Formula	Symmetry	Case	Functional	Result
SrAu2O4	I41/a	face: (0 0 1)	a learned potential, on slabs that it relaxed and DFT didn't	mean surface energy of the equilibrium shape, from slabs that a learned potential relaxed and DFT didn't 1.66 J/m²; share of the equilibrium shape on its main form of face, from slabs that a learned potential relaxed and DFT didn't 40 %; flatness of the equilibrium shape, from slabs that a learned potential relaxed and DFT didn't 1; elongation of the equilibrium shape, from slabs that a learned potential relaxed and DFT didn't 1.26; sphericity of the equilibrium shape, from slabs that a learned potential relaxed and DFT didn't 0.94; share of the equilibrium shape on {001}, from slabs that a learned potential relaxed and DFT didn't 0.00 %
Ba3Cu11	Immm	face: (1 0 0)	a learned potential, on slabs that it relaxed and DFT didn't	mean surface energy of the equilibrium shape, from slabs that a learned potential relaxed and DFT didn't 0.92 J/m²; share of the equilibrium shape on its main form of face, from slabs that a learned potential relaxed and DFT didn't 45 %; flatness of the equilibrium shape, from slabs that a learned potential relaxed and DFT didn't 1.049; elongation of the equilibrium shape, from slabs that a learned potential relaxed and DFT didn't 1.04; sphericity of the equilibrium shape, from slabs that a learned potential relaxed and DFT didn't 0.96; share of the equilibrium shape on {100}, from slabs that a learned potential relaxed and DFT didn't 3 %
Ba5Ga6O14	Cmc21	-	a learned potential, on slabs that it relaxed and DFT didn't	mean surface energy of the equilibrium shape, from slabs that a learned potential relaxed and DFT didn't 0.92 J/m²; share of the equilibrium shape on its main form of face, from slabs that a learned potential relaxed and DFT didn't 61 %; flatness of the equilibrium shape, from slabs that a learned potential relaxed and DFT didn't 1; elongation of the equilibrium shape, from slabs that a learned potential relaxed and DFT didn't 1.01; sphericity of the equilibrium shape, from slabs that a learned potential relaxed and DFT didn't 0.926
hexagonal FeInO3	-	face: (1 0 10)	a learned potential, on slabs that it relaxed and DFT didn't	mean surface energy of the equilibrium shape, from slabs that a learned potential relaxed and DFT didn't 1.45 J/m²; share of the equilibrium shape on its main form of face, from slabs that a learned potential relaxed and DFT didn't 52 %; flatness of the equilibrium shape, from slabs that a learned potential relaxed and DFT didn't 1; elongation of the equilibrium shape, from slabs that a learned potential relaxed and DFT didn't 1.08; sphericity of the equilibrium shape, from slabs that a learned potential relaxed and DFT didn't 0.92; share of the equilibrium shape on {1 0 10}, from slabs that a learned potential relaxed and DFT didn't 38 %
Rb2Pt(CN)4	Imma	-	a learned potential, on slabs that it relaxed and DFT didn't	mean surface energy of the equilibrium shape, from slabs that a learned potential relaxed and DFT didn't 0.23 J/m²; share of the equilibrium shape on its main form of face, from slabs that a learned potential relaxed and DFT didn't 58 %; flatness of the equilibrium shape, from slabs that a learned potential relaxed and DFT didn't 1.64; elongation of the equilibrium shape, from slabs that a learned potential relaxed and DFT didn't 1.43; sphericity of the equilibrium shape, from slabs that a learned potential relaxed and DFT didn't 0.85
Ta2Nb5	I4/mmm	-	a learned potential, on slabs that it relaxed and DFT didn't	mean surface energy of the equilibrium shape, from slabs that a learned potential relaxed and DFT didn't 2.67 J/m²; share of the equilibrium shape on its main form of face, from slabs that a learned potential relaxed and DFT didn't 38.4 %; flatness of the equilibrium shape, from slabs that a learned potential relaxed and DFT didn't 1.01; elongation of the equilibrium shape, from slabs that a learned potential relaxed and DFT didn't 1; sphericity of the equilibrium shape, from slabs that a learned potential relaxed and DFT didn't 0.96
Mn3Ga2O8	C2/m	-	a learned potential, on slabs that it relaxed and DFT didn't	mean surface energy of the equilibrium shape, from slabs that a learned potential relaxed and DFT didn't 1.13 J/m²; share of the equilibrium shape on its main form of face, from slabs that a learned potential relaxed and DFT didn't 34 %; flatness of the equilibrium shape, from slabs that a learned potential relaxed and DFT didn't 1.463; elongation of the equilibrium shape, from slabs that a learned potential relaxed and DFT didn't 1.38; sphericity of the equilibrium shape, from slabs that a learned potential relaxed and DFT didn't 0.87
Y2AgGa3	P3m1	-	a learned potential, on slabs that it relaxed and DFT didn't	mean surface energy of the equilibrium shape, from slabs that a learned potential relaxed and DFT didn't 1.40 J/m²; share of the equilibrium shape on its main form of face, from slabs that a learned potential relaxed and DFT didn't 27 %; flatness of the equilibrium shape, from slabs that a learned potential relaxed and DFT didn't 1.137; elongation of the equilibrium shape, from slabs that a learned potential relaxed and DFT didn't 1; sphericity of the equilibrium shape, from slabs that a learned potential relaxed and DFT didn't 0.96
Sr4Ta3O10	I4/mmm	-	a learned potential, on slabs that it relaxed and DFT didn't	mean surface energy of the equilibrium shape, from slabs that a learned potential relaxed and DFT didn't 1.044 J/m²; share of the equilibrium shape on its main form of face, from slabs that a learned potential relaxed and DFT didn't 47 %; flatness of the equilibrium shape, from slabs that a learned potential relaxed and DFT didn't 1.21; elongation of the equilibrium shape, from slabs that a learned potential relaxed and DFT didn't 1; sphericity of the equilibrium shape, from slabs that a learned potential relaxed and DFT didn't 0.91
Ca3Bi2O	Cmcm	-	a learned potential, on slabs that it relaxed and DFT didn't	mean surface energy of the equilibrium shape, from slabs that a learned potential relaxed and DFT didn't 0.683 J/m²; share of the equilibrium shape on its main form of face, from slabs that a learned potential relaxed and DFT didn't 29 %; flatness of the equilibrium shape, from slabs that a learned potential relaxed and DFT didn't 1.12; elongation of the equilibrium shape, from slabs that a learned potential relaxed and DFT didn't 1.03; sphericity of the equilibrium shape, from slabs that a learned potential relaxed and DFT didn't 0.95
BaNd2ZnO5	I4/mcm	-	a learned potential, on slabs that it relaxed and DFT didn't	mean surface energy of the equilibrium shape, from slabs that a learned potential relaxed and DFT didn't 1.25 J/m²; share of the equilibrium shape on its main form of face, from slabs that a learned potential relaxed and DFT didn't 25 %; flatness of the equilibrium shape, from slabs that a learned potential relaxed and DFT didn't 1.03; elongation of the equilibrium shape, from slabs that a learned potential relaxed and DFT didn't 1; sphericity of the equilibrium shape, from slabs that a learned potential relaxed and DFT didn't 0.96
Hf2Ni3Si	P63/mmc	-	a learned potential, on slabs that it relaxed and DFT didn't	mean surface energy of the equilibrium shape, from slabs that a learned potential relaxed and DFT didn't 2.44 J/m²; share of the equilibrium shape on its main form of face, from slabs that a learned potential relaxed and DFT didn't 21.2 %; flatness of the equilibrium shape, from slabs that a learned potential relaxed and DFT didn't 1.01; elongation of the equilibrium shape, from slabs that a learned potential relaxed and DFT didn't 1; sphericity of the equilibrium shape, from slabs that a learned potential relaxed and DFT didn't 0.99
Zr2AgCd	P4/mmm	-	a learned potential, on slabs that it relaxed and DFT didn't	mean surface energy of the equilibrium shape, from slabs that a learned potential relaxed and DFT didn't 1.76 J/m²; share of the equilibrium shape on its main form of face, from slabs that a learned potential relaxed and DFT didn't 36 %; flatness of the equilibrium shape, from slabs that a learned potential relaxed and DFT didn't 1; elongation of the equilibrium shape, from slabs that a learned potential relaxed and DFT didn't 1.03; sphericity of the equilibrium shape, from slabs that a learned potential relaxed and DFT didn't 0.97
stannite-type Cu2HgSiTe4	-	face: (0 0 1)	a learned potential, on slabs that it relaxed and DFT didn't	mean surface energy of the equilibrium shape, from slabs that a learned potential relaxed and DFT didn't 0.49 J/m²; share of the equilibrium shape on its main form of face, from slabs that a learned potential relaxed and DFT didn't 38 %; flatness of the equilibrium shape, from slabs that a learned potential relaxed and DFT didn't 1.23; elongation of the equilibrium shape, from slabs that a learned potential relaxed and DFT didn't 1; sphericity of the equilibrium shape, from slabs that a learned potential relaxed and DFT didn't 0.94; share of the equilibrium shape on {001}, from slabs that a learned potential relaxed and DFT didn't 18 %
Mo3Te4	R-3	-	a learned potential, on slabs that it relaxed and DFT didn't	mean surface energy of the equilibrium shape, from slabs that a learned potential relaxed and DFT didn't 0.50 J/m²; share of the equilibrium shape on its main form of face, from slabs that a learned potential relaxed and DFT didn't 78 %; flatness of the equilibrium shape, from slabs that a learned potential relaxed and DFT didn't 1.05; elongation of the equilibrium shape, from slabs that a learned potential relaxed and DFT didn't 1; sphericity of the equilibrium shape, from slabs that a learned potential relaxed and DFT didn't 0.87
YAM (Y4Al2O9)	-	-	a learned potential, on slabs that it relaxed and DFT didn't	mean surface energy of the equilibrium shape, from slabs that a learned potential relaxed and DFT didn't 1.32 J/m²; share of the equilibrium shape on its main form of face, from slabs that a learned potential relaxed and DFT didn't 58 %; flatness of the equilibrium shape, from slabs that a learned potential relaxed and DFT didn't 1.13; elongation of the equilibrium shape, from slabs that a learned potential relaxed and DFT didn't 1.17; sphericity of the equilibrium shape, from slabs that a learned potential relaxed and DFT didn't 0.866
CaB2O4-I	-	-	a learned potential, on slabs that it relaxed and DFT didn't	mean surface energy of the equilibrium shape, from slabs that a learned potential relaxed and DFT didn't 0.77 J/m²; share of the equilibrium shape on its main form of face, from slabs that a learned potential relaxed and DFT didn't 33 %; flatness of the equilibrium shape, from slabs that a learned potential relaxed and DFT didn't 1.65; elongation of the equilibrium shape, from slabs that a learned potential relaxed and DFT didn't 1.096; sphericity of the equilibrium shape, from slabs that a learned potential relaxed and DFT didn't 0.88
La3YO6	R-3	-	a learned potential, on slabs that it relaxed and DFT didn't	mean surface energy of the equilibrium shape, from slabs that a learned potential relaxed and DFT didn't 1.24 J/m²; share of the equilibrium shape on its main form of face, from slabs that a learned potential relaxed and DFT didn't 27 %; flatness of the equilibrium shape, from slabs that a learned potential relaxed and DFT didn't 1.06; elongation of the equilibrium shape, from slabs that a learned potential relaxed and DFT didn't 1; sphericity of the equilibrium shape, from slabs that a learned potential relaxed and DFT didn't 0.94
double perovskite Sr2NiMoO6	I4/m	-	a learned potential, on slabs that it relaxed and DFT didn't	mean surface energy of the equilibrium shape, from slabs that a learned potential relaxed and DFT didn't 1.27 J/m²; share of the equilibrium shape on its main form of face, from slabs that a learned potential relaxed and DFT didn't 21 %; flatness of the equilibrium shape, from slabs that a learned potential relaxed and DFT didn't 1; elongation of the equilibrium shape, from slabs that a learned potential relaxed and DFT didn't 1.03; sphericity of the equilibrium shape, from slabs that a learned potential relaxed and DFT didn't 0.97
SrHf(PO4)2	C2/m	face: (3 1 2)	a learned potential, on slabs that it relaxed and DFT didn't	mean surface energy of the equilibrium shape, from slabs that a learned potential relaxed and DFT didn't 0.91 J/m²; share of the equilibrium shape on its main form of face, from slabs that a learned potential relaxed and DFT didn't 48 %; flatness of the equilibrium shape, from slabs that a learned potential relaxed and DFT didn't 1.34; elongation of the equilibrium shape, from slabs that a learned potential relaxed and DFT didn't 1.2; sphericity of the equilibrium shape, from slabs that a learned potential relaxed and DFT didn't 0.87; share of the equilibrium shape on {312}, from slabs that a learned potential relaxed and DFT didn't 0.00 %
CuGa5Se8	P-42m	-	a learned potential, on slabs that it relaxed and DFT didn't	mean surface energy of the equilibrium shape, from slabs that a learned potential relaxed and DFT didn't 0.57 J/m²; share of the equilibrium shape on its main form of face, from slabs that a learned potential relaxed and DFT didn't 37 %; flatness of the equilibrium shape, from slabs that a learned potential relaxed and DFT didn't 1.764; elongation of the equilibrium shape, from slabs that a learned potential relaxed and DFT didn't 1; sphericity of the equilibrium shape, from slabs that a learned potential relaxed and DFT didn't 0.90
CaZn7O8	P3m1	-	a learned potential, on slabs that it relaxed and DFT didn't	mean surface energy of the equilibrium shape, from slabs that a learned potential relaxed and DFT didn't 1.22 J/m²; share of the equilibrium shape on its main form of face, from slabs that a learned potential relaxed and DFT didn't 31 %; flatness of the equilibrium shape, from slabs that a learned potential relaxed and DFT didn't 1; elongation of the equilibrium shape, from slabs that a learned potential relaxed and DFT didn't 1.551; sphericity of the equilibrium shape, from slabs that a learned potential relaxed and DFT didn't 0.93
ZnIn2GeN4	I-42m	-	a learned potential, on slabs that it relaxed and DFT didn't	mean surface energy of the equilibrium shape, from slabs that a learned potential relaxed and DFT didn't 1.92 J/m²; share of the equilibrium shape on its main form of face, from slabs that a learned potential relaxed and DFT didn't 62 %; flatness of the equilibrium shape, from slabs that a learned potential relaxed and DFT didn't 1; elongation of the equilibrium shape, from slabs that a learned potential relaxed and DFT didn't 1.01; sphericity of the equilibrium shape, from slabs that a learned potential relaxed and DFT didn't 0.92
GeSi2O6	C2/c	face: (1 1 0)	a learned potential, on slabs that it relaxed and DFT didn't	mean surface energy of the equilibrium shape, from slabs that a learned potential relaxed and DFT didn't 1.21 J/m²; share of the equilibrium shape on its main form of face, from slabs that a learned potential relaxed and DFT didn't 59 %; flatness of the equilibrium shape, from slabs that a learned potential relaxed and DFT didn't 1.011; elongation of the equilibrium shape, from slabs that a learned potential relaxed and DFT didn't 1.01; sphericity of the equilibrium shape, from slabs that a learned potential relaxed and DFT didn't 0.84; share of the equilibrium shape on {110}, from slabs that a learned potential relaxed and DFT didn't 59 %